Simulation summary

When orthorhombic K₂Li₃AlSe₄ (potassium lithium aluminum selenide) (C222, orthorhombic) is calculated with r2SCAN meta-GGA, the volume is 24 Å³/atom.

We ran DFT (PBEsol) on tetragonal LaNiN (lanthanum nickel nitride) (P4₂/mmc, tetragonal) and found that its electrical resistivity at 300 K is 87 uOhm cm.

We ran r2SCAN+rVV10 on tetragonal Pr-Pd-In compound PrPd₂In₇ (I4/mmm, tetragonal) (remark: 4f moments left out) and found that its total magnetic moment per atom is 0.0 Bohr magnetons per atom.

We ran r2SCAN+rVV10 on monoclinic PbNi(CN)₄ (P2/c, monoclinic) and found that its volume is 17 Å³/atom.

When Na3LuI6 (C2) is calculated with HSE06 hybrid DFT, the computed minimum direct band gap is 4.46 eV.

We ran DFT (PBEsol) on tetragonal Pd₅HgP (palladium mercury phosphide) (P4/mmm, tetragonal) and found that its mass per unit volume is 11.87 g cm⁻³ and its density of states at the Fermi level is 0.37 per eV per atom.

We ran r2SCAN+D4 on Li2HgO2 (I4/mmm) and found that its min. optical phonon freq. is 112 1/cm, its maximum zone-center phonon frequency with LO-TO splitting is 792 1/cm, its total bandwidth of hyperbolic dispersion is 394 1/cm and its frequency of the softest polar mode is 139 1/cm.

When Ba2Zn (I4/mmm) is calculated with linear response in PBEsol, the electron-phonon coupling parameter λel-ph is 0.55.

We ran r2SCAN+rVV10, from the optical spectrum on hexagonal Sr-Ga-Sn compound SrGaSn (P6₃/mmc, hexagonal) (wavelength: 633, thickness: 10) and found that its plasma frequency of the Drude term is 1.89 eV.

We ran r2SCAN+rVV10, averaged at 300 K on cubic Ca₃SnS₄ (calcium tin sulfide) (Pm3̄m, cubic) and found that its average hole effective mass is 0.02 m_0.

When cotunnite-type PbBr₂ (Pnma, orthorhombic) is calculated with rev-vdW-DF2, the mass per unit volume is 6.64 g cm⁻³ and the formation energy with respect to competing phases is -343 meV/atom. In the lab, it shows a density of 6.6 g/cm³ (lead chloride type).

When TlSr2NbO6 (P21/c) is calculated with r2SCAN, averaged at 300 K, the average hole effective mass is 2.12 m_0.

When TlGaSe (P-3m1) is calculated with r2SCAN meta-GGA, the α_sol (flat surface) is 53 %, the T_vis (daylight, 200 nm thick film) is 0.0 %, the R at 633 nm is 55 %, the plasmonic quality factor −ε1/ε2 at 633 nm is 0.60 and the absolute reflectance anisotropy between polarizations at 633 nm is 17 points.

We ran DFT (PBEsol) on rhombohedral Zr₃P₂Te (R3̄m, rhombohedral) and found that its volume is 20 Å³/atom.

We ran r2SCAN meta-GGA on hexagonal Pr-Pd-Zn compound PrPdZn₄ (P6̄m2, hexagonal) and found that its mass per unit volume is 8.00 g cm⁻³, its formation energy with respect to competing phases is 1 meV/atom and its density of states at the Fermi level is 0.44 per eV per atom.

We ran DFT (PBE) on KHg2Ga2 (I4/mmm) and found that its formation energy per atom is -0.1 eV per atom.